Calculated properties

The reaction B-C + NH3 → B-NH2 + H-C of one molecule with one B-C bond in amorphous SiBCN with 8% H (modelled as Si28B24N54C8H10) (at one 1.55 Å bond picked as typical, with the attacked B bonded to 2 N and 1 C, and the leaving C to 2 B and 2 Si at angles of 99°, 111° and 118° to the bond) was studied in r²SCAN+rVV10 (remark: this method missed its lab check on reaction energies; the glass is a bond-switching model; this glass's gap and easiest reactions may be those of defects), where its free energy of reaction (each gas at 1 bar, 25 °C) equals 0.60 eV, its free energy of reaction (each gas at 1 bar, 400 °C) equals 1.24 eV and its free energy of reaction (each gas at 1 bar, 900 °C) equals 2.06 eV. L10 PtZn (space group P4/mmm, #123) was studied in r²SCAN + SOC (remark: not checked against measurements), where its product ρλ of resistivity and mean free path (constant mean free path, along a) equals 13.3 ×10⁻¹⁶ Ω m², its product ρλ of resistivity and mean free path (constant mean free path, along c) equals 8.36 ×10⁻¹⁶ Ω m² and its product ρλ of resistivity and mean free path (constant mean free path, averaged over directions) equals 11.1 ×10⁻¹⁶ Ω m². Within RPBE, W4/Cu(100) (most favorable adsorption geometry found, cluster unreacted with the surface) (remark: the same calculation in r2SCAN+rVV10 missed its lab check) is found to have a binding energy per atom against isolated adatoms (positive if bound) of 2.39 eV, an energy to detach one atom as an isolated adatom of 3.37 eV, an energy per atom relative to the bulk metal of 2.29 eV, a binding energy per atom against free atoms (positive if bound) of 5.36 eV and an energy to split into adsorbed clusters of 2 and 2 atoms of 3.15 eV. An ordered monolayer of the sulfonic acid C18H38O3S (R-SO3H → RSO3* + ½ H2, R = octadecyl) on clean Ru(0001) (surface density 3.17 molecules per nm², 1 in each cell) was studied in optB88-vdW on rev-vdW-DF2 geometries (remark: not checked against measurements; noisy by about 0.05 eV), where its work function of the uncoated surface equals 5.32 eV. Within r²SCAN on r²SCAN+rVV10 geometries, the reaction Ga-O + H2 → Ga-H + H-O of one molecule with one Ga-O bond in non-crystalline InGaZnO4 (one site chosen for a low-lying TS, bond length 1.89 Å, attacked Ga neighbors: 5 O, leaving O neighbors: 2 Ga + 1 Zn, angles to the bond: 96°, 149°) (remark: not checked against measurements; a learned potential made the glass; other bonds change too; the search is unsure in glasses with a metal) is found to have an energy of the molecule beside the bond before it reacts (relative to the free gas and the empty glass) of 0.99 eV. Within LDA, B-doped wurtzite Al0.67Sc0.33N with B on 16.7% of cation sites ((0001) film, -1% biaxial strain, Al24Sc16B8N48 SQS cell, homogeneous polarization switching via the h-BN-like structure) (remark: not checked against measurements) is found to have a switching barrier of 233.9 meV per formula unit and an energy of the reversed state relative to the start, with the dopants left in place of 33.3 meV per formula unit. Within rev-vdW-DF2//r²SCAN+rVV10, the etch step (*Si)2(*SiH)GeH + HCl(g) → (*Si)2GeHCl + *SiH2 (HCl breaking the Ge-Si dimer bond; Ge in place of the reacting Si atom) on H-terminated Si(100)-(2×1), one H per dimer atom (1.18 nm² slab cell) (remark: not checked against measurements) is found to have an adsorption energy before reaction (negative if bound) of -0.14 eV and a reaction energy (from the separated reactants to the product) of -0.58 eV. Within ωB97X-D3(BJ), gaseous InCl(OtBu)⁻ (singlet, anion of: (tert-butoxo)chloroindium) is found to have a In-Cl distance of 2.597 Å, a In-O distance of 2.098 Å and a Cl-In-O angle of 100 degrees. Within r2SCAN, the hcp Ru(0001) / 7 atomic planes of N-terminated rock-salt TiN(111) / bcc Mo(110) junction (stack listed bottom to top, 15:12:14 surface unit cells, maximum strain 3.8%, twist between close-packed rows of successive crystals 19° then 0°) (remark: this method missed its lab check; an idealized interface) is found to have a work of adhesion (between the lower Ru and the TiN) of 2.65 J/m² and a work of adhesion (between the TiN and the upper Mo) of 4.53 J/m². Within PBEsol, pseudomorphic Re on bare cubic TaN(100) (remark: the same calculation in r2SCAN+rVV10 missed its lab check on wetting; depends on the slab's thickness, as the crystal is unstable; a layer relaxed to another structure in this method; includes a change of the substrate itself; a form with a torn or sheared substrate is lower; a soft, vacancy-free slab, unlike the real crystal; the slab's layers can slide, which moves energies by 0.2 eV) is found to have an energy per atom to add monolayer 2 from the unstrained bulk metal of -0.43 eV. layered hexagonal (held flat) AlN with O on 12.5% of anion sites and compensating vacancies on 4.17% of cation sites (unstrained Al46N42O6 supercell) was studied in LDA (remark: the same calculation in HSE06 missed its lab check), where its calculated band gap (counting any defect levels) equals 3.60 eV. B at the O position (B_O) in cubic dicopper oxide (Cu2O) (space group Pn-3m, #224) (chemical potentials referenced to the elemental phases) was studied in HSE06 (remark: not checked against measurements), where its formation energy with Fermi level in mid gap equals 3.97 eV, its most stable charge with Fermi level in mid gap equals 0.00 e, its formation energy with Fermi level at valence band top (charge +1) equals 3.11 eV, its formation energy with Fermi level at valence band top (charge 0) equals 3.97 eV and its formation energy with Fermi level at valence band top (charge -1) equals 5.27 eV. the gas-phase dissociation MoOCl(NEtMe)⁺ → MoO(NEtMe) + Cl⁺ was studied in ωB97M-V//ωB97X-D3(BJ) (remark: not checked against measurements), where its dissociation energy at 0 K equals 10.03 eV. the gas-phase reaction SiH2(NHtBu)2 + NH3 → SiH2(NH2)(NHtBu) + tBuNH2 was studied in PBE0-D3(BJ) (remark: not checked against measurements), where its reaction enthalpy at 298 K equals 3.1 kJ/mol and its reaction entropy at 298 K and 1 bar equals 37 J/(mol K). An O atom (in a molecule with no bond to the surface; bonded to H and C; donating an H bond to O) of intact adsorbed acetic acid on amorphous SiO2 with 4.1 OH per nm² (coverage 0.69 per nm²) was studied in PBEsol ΔSCF on r²SCAN+rVV10 geometries (remark: not checked against measurements; one small patch, and a learned potential made the glass; the surface is metastable, as it has a lower form), where its core-level O 1s binding-energy shift (relative to O bonded to H and C in gaseous AcOH) equals -0.52 eV. Within r²SCAN+rVV10, Al,F-codoped polar orthorhombic ZrO2 (Pca2₁) with Al on 3.12% of cation sites and F on 1.56% of anion sites (σ = 0, Zr31AlO63F SQS (one configuration), homogeneous P reversal through P4_2/nmc) is found to have a volume per cation site (at the transition state) of 33.95 Å³ and a calculated band gap (at the transition state) of 4.57 eV. Ta_5/GaN(10-10) (clean surface) (adsorption only, no surface reaction) was studied in PBEsol (remark: the same calculation in r2SCAN+rVV10 missed its lab check; a larger cell may hold a lower, longer shape; rests on an intact structure that is metastable against reacting with the surface), where its energy of the heaped or upright form less the flat-lying form equals 0.51 eV. Within RPBE on r²SCAN geometries, Hf diffusion via vacancies in hexagonal hafnium metal (Hf) (space group P63/mmc, #194) (self-diffusion) is found to have an activation energy of diffusion with equilibrium vacancies of 3.23 eV. Within PBEsol ΔSCF on r²SCAN+rVV10 geometries, an N atom (bonded to 2 H and C, and to Al of the surface) of intact adsorbed aniline on a-Al2O3 (7.2 OH/nm²) (adsorbate coverage of 0.90 per nm²) (remark: not checked against measurements; one small patch, and a learned potential made the glass; the surface is metastable, as it has a lower form) is found to have a core-level N 1s binding-energy shift (relative to N bonded to 2 H and C in gaseous aniline) of 0.80 eV. Ge on Sn's site in free-standing monolayer SnO was studied in dielectric-dependent range-separated hybrid r²SCAN (remark: an unsure charge correction; such values missed their lab check), where its transition level above valence band (+2/0) equals 1.37 eV, its transition level below conduction band (+2/0) equals 4.25 eV and its transition level relative to the vacuum level (+2/0) equals -5.68 eV. Within r2SCAN, an O atom (bonded to 1 In and 2 Zn at 1.90 to 1.98 Å) in amorphous In-Ga-Zn oxide (In:Ga:Zn = 4:2:3) (defect-free, quenched sample 2) (remark: such values missed their lab check; a learned potential made the glass) is found to have a quadrupole coupling C_Q of ¹⁷O of 4.95 MHz and a field-gradient asymmetry η of 0.42. Interstitial O in Ti2AlC (space group P63/mmc) (most stable site, O next to 3 Al and 2 Ti, O taken from O2 gas) was studied in PBEsol on rescaled r²SCAN geometries (remark: not checked against measurements), where its solution energy (without zero-point energy) equals -3.90 eV and its solution energy (with zero-point energy from r2SCAN) equals -3.87 eV. electron-impact dissociative attachment of CHCl3 gas forming CHCl2 and Cl⁻ was studied in ωB97M-V//ωB97X-D3(BJ) (remark: not checked against measurements), where its thermochemical threshold energy at 0 K equals -0.42 eV. a regular O atom near the interface of amorphous SiO2 on amorphous InGaZnO4 (model 2) (3.4 Å into the amorphous InGaZnO4 from interface 2, total charge +1, reaction: O-H → H on another O, sought towards the channel's middle) was studied in r2SCAN (remark: one path at one site in one model; not checked against measurements), where its forward barrier equals 0.64 eV.